Computed values

Compound	Symmetry	Theory	Formation energy [eV per atom]
Ti₆CN₅	P3̄1m	HSE06	-1.58